Computed values

Task: estimate the DFT-HSE06 result for BaCaAg4S4 (space group C2/m, #12) (remark: doubtful: it includes the strain energy of another functional's geometry).
Answer: energy of mixing from CaAg2S2 and BaAg2S2 in the P-3m1 structure 20.71 meV/atom